Simulation summary

CCSD(T)//PBE0-D3(BJ) run on gas-phase reaction W(CO)5(py) → W(CO)5 + pyridine, py: pyridine finished: bond dissociation enthalpy at 298 K = 162.9 kJ/mol
HSE06 run on (001)Ge/Al2O3 structure, Al atom (bonded to 5 O at 1.80 to 1.90 Å; 3.2 Å into the amorphous Al2O3 from the interface) in a stack (remark: one small model of the interface) finished: intrinsic-atomic-orbital (IAO) charge of Al (ground state) = 1.33 e